r²SCAN gives CuAl (Pm-3m) a near-Fermi-level density of states (DOS, window half-width ≈ 0.2 eV) of 0.290 states/eV per atom and a ⟨vF⟩ of 9.107 10⁵ m/s.

PBE+U gives MgCoO₂ (Pmn2₁) (remark: not the ground state) a maximum site-projected spin moment of 2.720 μB.

r²SCAN gives W2N (P-31m) (remark: doubtful) a near-Fermi-level density of states (DOS, window half-width ≈ 0.2 eV) of 0.500 states/eV per atom.

PBEsol gives InGa2N3 (I-4m2) (+1% biaxial strain in the (001) plane) (remark: without LO-TO splitting) a top zone-centre optical mode of 631 cm-1.

PBEsol predicts that Cd5STe4 (R3m) has a volume per atom of 32.4 Å^3/atom.

PBE gives ordered Sn₀.₂₅Si₀.₇₅O₂ (R3m) a theoretical Eg (direct) of 3.062 eV.

PBEsol gives MgZr₃ (Pm-3m) a ρ_calc of 5.757 g/cm3, a mean nearest-neighbour (NN) spacing of 3.121 Å, an a-axis lattice constant of 4.413 Å and an average distance from the Zr site to its 12 nearest neighbors of 3.121 Å.

LDA gives ordered InSb₀.₅As₀.₅ (P4mm) a lowest zone-centre optic mode frequency (negative when imaginary) of 41.33 cm-1.

LDA predicts that ordered YSc₁.₅In₀.₅N₃ (Cm) has a CBM effective mass of 0.24 m0.

PBEsol gives L10 NiFe (P4/mmm) (-0.8% [001] uniaxial strain) a lowest zone-centre optic mode frequency (negative when imaginary) of 215.3 cm-1.

SCAN gives PtMoS₄ (Imma) a near-Fermi-level density of states (DOS, window half-width ≈ 0.4 eV) of 0.526 states/eV per atom.

PBE gives nickel monoaluminide (NiAl) (P6₃/mmc) a near-Fermi-level density of states (DOS, window half-width ≈ 0.2 eV) of 0.337 states/eV per atom.

GW (G₀W₀@PBE) gives AlB₂N₂P (Cm) a theoretical Eg (direct) of 3.019 eV.

PET-OMat-S (machine-learned potential) predicts that Ni₂Co₅Pt₃ (P3m1) has a formation energy per atom of 0.05 eV atom⁻¹.

r²SCAN predicts that Ta₂VC₃ (Immm) has a longest V–neighbour distance in the first coordination sphere of 2.194 Å.

LAK gives HfCo₂NiSi₄ (Pm) a near-Fermi-level density of states (DOS, window half-width ≈ 0.2 eV) of 0.521 states/eV per atom.

PET-OMAD-S (machine-learned potential) predicts that TaNbCN (Cm) (remark: without LO-TO splitting) has a top zone-centre optical mode of 597 cm-1.

r²SCAN predicts that SnGe₆C (P3m1) (+1% [0001] uniaxial strain) has a theoretical E_gap of 0.00 eV.

PBE predicts that MgAgZnSn (F-43m) (remark: doubtful: it includes the strain energy of another functional's geometry) has a formation energy per atom of 0.08 eV atom⁻¹.

As measured, Cs (Im-3m) has a C11 of 2.47 GPa (bcc), a C12 of 2.06 GPa (cubic, single crystal, 78 K) and a C44 of 1.5 GPa (bcc, 298 K). PET-OMAD-S (machine-learned potential) predicts that caesium-I has an elastic modulus C11 of -9.24 GPa, an elastic modulus C12 of 8.71 GPa and an elastic modulus C44 of -9.88 GPa.

When P2O5 (amorphous) is measured, the optical gap is 8.6 eV (UV absorption edge). HSE06 predicts that O-form phosphorus(V) oxide has a theoretical E_gap of 7.39 eV.

LDA gives Sc4InN5 (R-3m) (+1% biaxial strain in the (0001) plane) an a-axis lattice constant of 3.204 Å, a c of 38.31 Å, a ρ_calc of 5.332 g/cm3, a mean nearest-neighbour (NN) spacing of 2.237 Å, a minimum first-shell coordination distance d_min of N of 2.216 Å and a longest N–neighbour distance in the first coordination sphere of 2.293 Å.

PBE gives ordered Al₀.₂₅In₀.₅Ga₀.₂₅N (Cm) an a-axis lattice constant of 12.37 Å, a cell parameter along the b axis of 3.360 Å, a c of 5.868 Å, a ρ_calc of 5.889 g/cm3, a mean nearest-neighbour (NN) spacing of 1.993 Å and a β angle of the conventional unit cell of 117.9 degrees.

PBEsol predicts that rubidium tetrabromopalladate(II) (Rb₂PdBr₄) (P4/mmm) has an elastic modulus C33 of 18.91 GPa, an elastic modulus C44 of 6.91 GPa, a νH of 0.250, a longitudinal acoustic velocity (polycrystalline average) of 2.242 km s⁻¹, a vt (polycrystal) of 1.294 km s⁻¹ and a Debye characteristic temperature from elastic data of 129.1 K.